First-principles data

TaIr5 (C2/m)
functional: r²SCAN
mean bond length between the Ir site and its 12 nearest neighbours: 2.750 angstrom